alpha-quartz SiO2 (space group P3221), interstitial B, charge +3, C2 symmetry; PBEsol at r2SCAN's lattice; mean distance from B to 4 O neighbours (for the defect's B): 1.513 Å